{"formula": "As₂Se₃", "sg": "C2/m", "case": "Au-for-As substitution (Au_As), on the 4i site with 3 Se neighbours at a mean 2.47 Å", "xc": "DD-RSH-CAM", "remark": "a lower state may be missing; a charge may not be stable; a further charge may be stable; this method missed its lab check", "highest thermodynamically stable charge state [e]": 2}